Calculated properties

According to r2SCAN+rVV10, Nd2GaSe (Cmcm) has a shear modulus of 42 GPa and a Young's modulus of 106 GPa.